With r2SCAN, we obtain for Ca2Au2Ga3 [C2/m] a Ga–Ga nearest-neighbor distance of 2.68 angstrom, a shortest Au–Ga distance of 2.69 angstrom and a shortest Ca–Au distance of 3.06 angstrom.
Calculations on K3CmSb2O6 [P-3m1] with r2SCAN yield a shortest Sb–O distance of 1.93 angstrom, a d_NN(Cm–O) of 2.33 angstrom and a shortest K–O distance of 2.86 angstrom.
Calculations on CMgTi3 [Pm-3m] with r2SCAN yield a shortest Ti–C distance of 2.12 angstrom and a shortest Mg–Ti distance of 3.00 angstrom.
Calculations on AtFr4O5 [I4] with r²SCAN+rVV10 yield a shortest O–At distance of 1.95 angstrom and a shortest Fr–O distance of 3.00 angstrom.
Calculations on I2KO8V [P2_1/c] with r2SCAN yield a shortest V–O distance of 1.63 angstrom, a shortest I–O distance of 1.78 angstrom and a shortest K–O distance of 2.79 angstrom.
With r2SCAN, we obtain for Nb2RuTa2 [I4/mmm] a shortest Ta–Ru distance of 2.77 angstrom and a Nb–Nb nearest-neighbor distance of 2.80 angstrom.
Calculations on Ce4RhBr5 [C2/m] with r²SCAN+U yield a shortest Ce–Rh distance of 2.77 angstrom and a shortest Ce–Br distance of 3.02 angstrom.
With r2SCAN, we obtain for Ba3LiNbO6 [R-3c] a shortest Nb–O distance of 2.01 angstrom, a shortest Li–O distance of 2.35 angstrom and a shortest Ba–O distance of 2.65 angstrom.
Calculations on Bi2OS2 [Ibam] with r²SCAN+rVV10 yield a shortest Bi–O distance of 2.34 angstrom and a shortest Bi–S distance of 2.66 angstrom.
Calculations on Rh3Ti4W [P4/mmm] with r2SCAN yield a shortest Ti–Rh distance of 2.64 angstrom and a shortest Ti–W distance of 2.69 angstrom.
With r2SCAN, we obtain for BaSnO3 (barium metastannate) [Pnma] a shortest Sn–O distance of 1.93 angstrom and a shortest Ba–O distance of 2.62 angstrom.
With r2SCAN, we obtain for La12Al5Sn [Immm] an Al–Al nearest-neighbor distance of 2.65 angstrom, a shortest La–Al distance of 3.16 angstrom and a shortest La–Sn distance of 3.56 angstrom.